Computed values

Q: What does transition-state theory on PBEsol with r2SCAN+rVV10's prefactor give for an isolated Cu adatom at an Zn-alloyed close-packed step edge on Cu(100) (Zn in alternate edge sites) (remark: the same calculation in r2SCAN+rVV10 missed its lab check on barriers; the added element's arrangement is assumed; the prefactor is assumed, and may be tenfold off)?
A: The rate per path of descending the step by exchange (25 °C) is 570000 s⁻¹, the rate per path of descending the step by exchange (100 °C) is 1.3e+07 s⁻¹, the rate per path of descending the step by exchange (250 °C) is 4.8e+08 s⁻¹ and the rate per path of descending the step by exchange (400 °C) is 3.5e+09 s⁻¹.

Q: What does transition-state theory on PBEsol give for a single Ru adatom at a type-A step edge (square microfacet) of Ru(0001) with every third edge atom replaced by Sb (remark: the same calculation in r2SCAN+rVV10 missed its lab check on barriers; the adatom is metastable, as it's lower once it enters or rearranges the surface; functionals disagree on its spin; the added element's arrangement is assumed; the prefactor is assumed, and may be tenfold off)?
A: The rate per path of descending the step by exchange (25 °C) is 1.6e+06 s⁻¹, the rate per path of descending the step by exchange (100 °C) is 2.9e+07 s⁻¹, the rate per path of descending the step by exchange (250 °C) is 8e+08 s⁻¹ and the rate per path of descending the step by exchange (400 °C) is 5.1e+09 s⁻¹.